{"compound": "Cu₇GaSi₂", "space_group": "I4/mmm, #139", "method": "DFT-r2SCAN", "gallium electric field gradient (Vzz) [×10²¹ V/m²]": -0.97, "asymmetry parameter η of the Ga EFG tensor": 0.00, "absolute value of the nuclear quadrupole coupling constant of gallium [MHz]": 4.01, "highest NQR transition frequency for Ga [MHz]": 2.01, "silicon electric field gradient (Vzz) [×10²¹ V/m²]": 1.96, "asymmetry parameter η of the Si EFG tensor": 0.00}
{"compound": "orthorhombic-I hafnium oxide", "space_group": "Pbca, #61", "method": "DFT-r2SCAN", "hafnium electric field gradient (Vzz) [×10²¹ V/m²]": 11.9, "asymmetry parameter η of the Hf EFG tensor": 0.18, "absolute value of the nuclear quadrupole coupling constant of hafnium [MHz]": 970, "highest NQR transition frequency for Hf [MHz]": 207}